Computed values

intermetallic CoNi4 in I4/m was studied in GGA-PBEsol, where its magnetic moment per atom equals 0.83 μB per atom.